DFT results

* CaGaLuSi [#38], on the lattice of CaLaGaSi: vdW-DF DOS near EF (about ±0.2 eV) 0.706 states/eV per atom
* ScZrV2P2 [I4mm]: PBEsol DOS near EF (about ±0.2 eV) 0.404 states/eV per atom, Voigt–Reuss–Hill shear modulus 100.7 GPa, VRH Young's modulus 252.2 GPa, single-crystal elastic constant C11 253.3 GPa, single-crystal elastic constant C12 151.0 GPa, single-crystal elastic constant C13 96.31 GPa
* BaPdSi2Sn [#107]: PBEsol DOS near EF (about ±0.2 eV) 0.358 states/eV per atom, Voigt–Reuss–Hill shear modulus 40.98 GPa, VRH Young's modulus 105.0 GPa, single-crystal elastic constant C11 129.9 GPa, single-crystal elastic constant C12 56.59 GPa, single-crystal elastic constant C13 55.81 GPa
* AlAsGa4Sb4 [#160]: OFR2 DOS near EF (about ±0.2 eV) 0.035 states/eV per atom
* GaGeV4 [#123], +2% biaxial strain in the (001) plane: PBEsol DOS near EF (about ±0.2 eV) 0.836 states/eV per atom, elastic strain energy 11.09 meV per atom, average in-plane normal stress (+ tensile, − compressive) 6.312 GPa
* GeTi2 [#139]: BEEF-vdW DOS near EF (about ±0.2 eV) 0.710 states/eV per atom, avg. Fermi velocity vF 2.177 10⁵ m/s, orientationally averaged unscreened plasma frequency 2.490 eV, free-carrier plasma energy in the ab plane 2.143 eV, unscreened plasma frequency along c 3.069 eV, bulk resistivity × MFP, directional mean 21.98 10⁻¹⁶ Ω m²
* Ba2CuSr2 [#123]: r2SCAN DOS near EF (about ±0.2 eV) 0.953 states/eV per atom, orientationally averaged unscreened plasma frequency 2.424 eV, free-carrier plasma energy in the ab plane 2.411 eV, unscreened plasma frequency along c 2.449 eV, bulk resistivity × MFP, directional mean 31.06 10⁻¹⁶ Ω m², product of resistivity and electron mean free path in the ab plane 32.74 10⁻¹⁶ Ω m²
* Cd4Sr [#139], on the lattice of SrIn4: PBEsol DOS near EF (about ±0.2 eV) 0.599 states/eV per atom